Simulation summary

Hf2Si2O5N2 glass, reaction Hf-O + H2O → Hf-OH + H-O of one molecule with one Hf-O bond, at the bond with the lowest TS energy found
functional: rev-vdW-DF2 on r2SCAN+rVV10 geometries
remark: barely checked against measurements; a learned potential made the glass; probably about 0.2 eV too low, to judge by coupled cluster on molecules; the search is unsure in glasses with a metal; the attacked bond doesn't fully break
Ea (from the molecule's lowest state next to the bond): 0.80 eV

ZrN (zirconium nitride) in Fm-3m, freestanding 1.72 nm thick membrane with (111) surface orientation, made, 13 atomic layers, Zr-terminated on both sides, T = 300 K, transport along [10-1]
functional: RPBE on rescaled r2SCAN geometries
remark: not checked against measurements; functionals differ widely on its moments
ballistic conductance per unit width for a Fermi level shift of -0.2 eV: 13.6 G₀/nm
ballistic conductance per unit width for a Fermi level shift of -0.1 eV: 13.3 G₀/nm
ballistic conductance per unit width for a Fermi level shift of +0.1 eV: 14.3 G₀/nm
ballistic conductance per unit width for a Fermi level shift of +0.2 eV: 15.0 G₀/nm

CH3CH2CH2* → CH3CHCH2* + H* on the Al-terminated Al3Ta(110) surface
functional: optB88-vdW//rev-vdW-DF2
remark: not checked against measurements
reaction energy E_rxn, non-interacting separate adsorbates: 0.77 eV

monoclinic HfO2 in P21/c, Si on Hf's site next to a vacancy of O, charge +1, spin 1/2, on the O site with 3 Hf at a mean 2.08 Å, about C1 symmetry, nucleus: O with 1 Si at 1.72 Å and 3 Hf at 2.23 to 2.58 Å, 3.86 Å from the atom with the most spin
functional: HSE06 hybrid DFT
remark: this charge is never the stable one
site-projected net spin of p character (PAW sphere): 0.017 electrons

zinc-blende ZnTe, C_i center
functional: HSE06 hybrid DFT
remark: a lower state may be missing; spin-orbit coupling matters here, and is left out; this method missed its lab check
(0/+1) defect level above the top of the valence band: 0.76 eV
(0/+1) defect level below the bottom of the conduction band: 1.56 eV
(−1/0) defect level above the top of the valence band: 1.21 eV
(−1/0) defect level below the bottom of the conduction band: 1.12 eV

SiO2 on Si0.75Ge0.25(001) pseudomorphic to Si, Si dangling bond (backed by two Si and one Ge, a model of the Pb1 centre) near the interface, 1.0 Å into the Si0.75Ge0.25 from interface 1, total charge 0, reaction: Si-H + HF → Si-F + H2
functional: r2SCAN meta-GGA
remark: one path at one site in one model; the products have a lower arrangement; not checked against measurements
ETS − EFS: 1.50 eV

MoSi2 in I4/mmm, Ga on Si's site
functional: LAK + defect scattering theory
remark: not checked against measurements; only the initial slope, as a whole at.% may add far less; may not be converged with the cell's size
orientationally averaged specific residual resistivity (dilute limit): 19.0 μΩ cm per at.%

Si2H6(a) + I(a) → SiH3SiH2(a) + HI(a) step on the Si termination of HfSi(210) (axis lengths b < c < a)
functional: r2SCAN+rVV10//rev-vdW-DF2
remark: not checked against measurements
reaction energy E_rxn, non-interacting separate adsorbates: 0.80 eV

hydrogen-terminated silicon (100) in the 2×1 reconstruction (one H at each end of every dimer), one impact of a neutral 25 eV Ar atom, incident along the normal, aimed at a point 0.1 Å from the middle of the widest gap between the top atoms, on a line that passes 1.91 Å from Si 1.2 Å below the top and 0.15 Å from Si 2.5 Å below the top, slab at 0 K
functional: r2SCAN molecular dynamics
remark: one trajectory, not a mean
minimum over time of the distance from the projectile to the nearest H atom: 2.74 Å
minimum over time of the distance from the projectile to the nearest Si atom: 1.60 Å
highest single-atom silicon recoil energy in the target: 12.08 eV
highest single-atom hydrogen recoil energy in the target: 0.16 eV

clean NiSi(010) (Pnma setting, b the shortest axis), surface Si atom (bonded to H, 4 Ni and Si; 0.1 Å above the adsorbate-free surface's top heavy atom; one of 2 alike) beside reacted AlH3(NMe3) (split into C3H11AlN (on Ni and Si) and H (on Si)), areal coverage of 0.89 per square nanometer
functional: r2SCAN+rVV10
remark: the thin slab distorts; the surface is metastable, as it has a lower form; other products may be lower
length of the Si–H bond: 1.50 Å
length of the shortest silicon–nickel bond: 2.26 Å
distance from Si to its farthest bonded Ni neighbor: 2.44 Å
length of the Si–Si bond: 2.47 Å

heavily Sn-doped GaN (P6₃mc) at a doping level of 9.2×10²⁰ cm⁻³ (2.08% of Ga replaced), periodically doped with neutral impurities, r2SCAN cell parameters from before doping, excluding SOC
functional: r2SCAN meta-GGA
remark: the same calculation in HSE06 missed its lab check
shift of the absorption onset to higher energy on filling the rigid bands of the undoped host with as many electrons: 1.330 eV
rigid-band electron optical effective mass of the undoped host at equal carrier density: 0.420 m0
unscreened ħω_p (undoped host, rigid bands, same electron concentration): 1.73 eV

hydroxylated α-Al2O3(0001) surface (15.3 bridging OH nm⁻²), reaction O-H* + MgCp2 → O-Mg(C5H5)* + CpH (first ligand exchange), in-plane supercell area 1.37 nm²
functional: r2SCAN+rVV10
change in activation energy on including ZPE, with the adsorbed state as the initial state: 0.01 eV
change in the transition-state energy on including ZPE, versus separated reactants: -0.02 eV
ZPE(adsorbed state before reaction) − ZPE(separated reactants): -0.03 eV
ΔE_ZPE of the overall reaction, from separated reactants to separated products: -0.06 eV

zinc-blende AlAs in F-43m, O on As's site, charge +1, O relaxed off the site, no free-carrier scattering
functional: r2SCAN + T-matrix and Boltzmann transport
remark: this method missed its lab check on dopants that give free carriers; the defect's scattering is probably a little low
phononic thermal conductivity at 300 K with 1 × 10¹⁷ defects per cubic centimeter: 100 W/m·K
lattice thermal conductivity at 300 K for a defect concentration of 1 × 10¹⁸ cm⁻³: 96.6 W/m·K
lattice thermal conductivity at 300 K for a defect concentration of 1 × 10¹⁹ cm⁻³: 74.4 W/m·K
lattice heat conductivity for 1 × 10²⁰ defects per cubic centimetre at 300 K: 32.8 W/m·K
phononic thermal conductivity at 300 K with 1 × 10²¹ defects per cubic centimetre: 11.5 W/m·K

near-interface N dangling bond back-bonded to three Ga for SiO2 on polar GaN faces, 1.0 Å into the GaN from interface 2, the N face, (000-1), of GaN against SiO2, total charge 0, reaction: N• + H2 → N-H + H
functional: LC-ωPBE + transition-state theory with a kT/h prefactor
remark: one path at one site in one model; the products have a lower arrangement; not checked against measurements
log10 kr (s⁻¹, ZPE-corrected, T = 125 °C): -1.8
log10 kr (s⁻¹, ZPE-corrected, T = 400 °C): 4.4

zinc-blende GaP in F-43m, Ta on Ga's site, neutral, 2 unpaired electrons
functional: r2SCAN + T-matrix and Boltzmann transport
remark: this method missed its lab check; leaves out scattering by the defect's spin or reorientation
phononic thermal conductivity at 300 K with 1 × 10¹⁷ defects per cubic centimeter: 103 W/m·K
lattice thermal conductivity at 300 K for a defect concentration of 1 × 10¹⁸ cm⁻³: 97.3 W/m·K
lattice thermal conductivity at 300 K for a defect concentration of 1 × 10¹⁹ cm⁻³: 71.5 W/m·K
lattice heat conductivity for 1 × 10²⁰ defects per cubic centimetre at 300 K: 36.5 W/m·K
phononic thermal conductivity at 300 K with 1 × 10²¹ defects per cubic centimetre: 14.6 W/m·K

dried amorphous SiO2, with strained, exposed Si and 1.4 free OH per nm², band of the antisymmetric C-H stretch of CH3 bonded to Si (6 modes per cell) at the reacting site after the step O-H* + SiMe3(NMe2) → O-SiMe3* + HNMe2, 1.5 nm² cell
functional: r2SCAN+rVV10
remark: such values missed their lab check in r2SCAN+rVV10; one small patch, and a learned potential made the glass; the product may have lower forms
harmonic frequency ω of the band's lowest-frequency mode: 3089 1/cm
harmonic wave number of the uppermost mode in the band: 3112 1/cm

Si atom dissolved interstitially in amorphous Ta50Si20N30, largest-void insertion with ionic relaxation, mean of the per-site values
functional: r2SCAN meta-GGA
remark: this method missed its lab check; a learned potential made the glass; the glass settled further at some sites; single hops understate the barrier to diffusion
lowest hopping barrier (single jump): 1.37 eV
solution energy at the saddle point of the lowest-barrier hop, relative to bulk Si: 2.06 eV

reactant complex of the gas-phase oxidative addition Ir(acac)(CO) + CH3CH2I → Ir(C2H5)(acac)I(CO), singlet; acac: acetylacetonate
functional: ωB97X-D3(BJ)
d(C–I) for the bond broken by the reaction: 2.13 Å
MBO of the C–I bond that breaks in the reaction: 0.99
r(Ir–C) for the bond made in the reaction: 3.58 Å
Ir-C MBO (bond formed on reaction): 0.00
r(Ir–I) for the bond made in the reaction: 2.55 Å
Ir-I MBO (bond formed on reaction): 0.69

gas-phase dissociation ClNO2⁺ (in loosely held pieces) → NO2⁺ + Cl
functional: ωB97M-V//ωB97X-D3(BJ)
remark: not checked against measurements
dissociation energy (T = 0 K): 0.24 eV

gas-phase negative ion formation via e⁻ + RhF2 → RhF + F⁻
functional: CCSD(T)//ωB97X-D3(BJ)
remark: not checked against measurements
thermochemical onset at 0 K: 1.14 eV

a free-standing (101) film of 6 cation layers cut from tetragonal (P42/nmc) Hf0.5Zr0.5O2, indexed on a 3.6 × 3.6 × 5.2 Å cell, Hf and Zr in alternate planes, bare, doped with 2 La for Hf and 1 O vacancy per 45 Å² cell, dopants in the middle layers
functional: LDA on r2SCAN+rVV10 geometries
remark: not checked against measurements; includes the doped film's leaving its phase
E_sol (from h-La2O3, releasing m-HfO2): -0.372 eV per La
size of the change in the vacuum-level discontinuity caused by doping: 0.44 eV

disordered RuO2 on Ru(0001) with an OH density of 3.8 nm⁻² (ruthenium native-oxide model), tricarbonyl(trimethylenemethane)ruthenium adsorbed on a full inhibitor layer of butanethiol (bound by BuSH + OH* → C4H9S* + H2O; 3.8 per nm²), in-plane cell area 1.57 nm²
functional: r2SCAN+rVV10
remark: one patch of a glass that a learned potential made
shortest intermolecular H···H contact (molecule to inhibitor): 2.16 Å
precursor Ru height relative to the top of the undisturbed layer (highest heavy atom): 0.5 Å
sum of the Bader net atomic charges over the adsorbed molecule: -0.01 e

Al2Ca in Fd-3m, Ca–vacancy pair on the Al sublattice
functional: PBEsol + transition-state theory with r2SCAN vibrations
remark: the same calculation in r2SCAN missed its lab check on diffusion in compounds
log10(D_defect / cm² s⁻¹) at 300 °C: -12.4

reaction Zr(CH3NCH2)(N(CH3)2)2(Cp)* → Zr(N(CH3)2)2(Cp)* + CH3NCH2* on Si-terminated ZrSi2(021) (axes c < a < b)
functional: rev-vdW-DF2
stretched Zr-N bond length in the TS geometry (bond breaking): 3.00 Å
imaginary frequency of the transition state (magnitude, rigid slab): 139 1/cm
Bader charge on the adsorbate in the transition state (net): -1.23 e
zero-point energy correction to the forward activation energy: -0.04 eV